Simulation summary

## Sn3HfO8 (P2)
HSE06 hybrid DFT results
calculated band gap: 4.1 eV

## Na3Ag2AuF6 (C2/m)
r2SCAN meta-GGA results
elastic Debye temperature: 173.9 K

## GeSi2 (P-3m1), at 1.5 GPa
DFT (PBEsol) results
volume: 20 Å³/atom

## Ga2Sb4N3As3 (Pmm2)
PET-OMAD-S (machine-learned potential) results
formation energy: 0.4 eV/atom

## tetradymite-type Te2Bi2Se
rev-vdW-DF2 results
volume: 33 Å³/atom

## ZrNa2Br6 (Fm-3m)
DFT (PBEsol) results
remark: without LO-TO splitting
highest zone-center phonon: 231 cm-1

## ZnCa2NAs (P2_1/m)
DD-RSH-CAM results
calculated band gap: 1.7 eV

## KIBr2 (P63/mmc)
SCAN results
volume: 48 Å³/atom

## La6MoO12 (R-3)
r2SCAN meta-GGA results
lattice constant a: 10.29 Å
lattice constant c: 9.939 Å
density: 6.125 g/cm³
mean distance to the nearest neighbour: 2.189 Å
shortest distance from La to its first shell of neighbours: 2.329 Å
longest distance from La to its first shell of neighbours: 2.761 Å

## Ar (P6_3/mmc), at 3 GPa
r2SCAN+D3(BJ) results
remark: doubtful: two programs disagree under rVV10
lowest optical phonon at the zone centre (negative if imaginary): 65.71 cm⁻¹

## Sn3PbSi2 (Imm2)
r2SCAN meta-GGA results
remark: without LO-TO splitting
highest zone-center phonon: 324 cm-1

## MgAgAs-type NiLuSb, at 4 GPa
MGGAC results
calculated band gap: 0.3 eV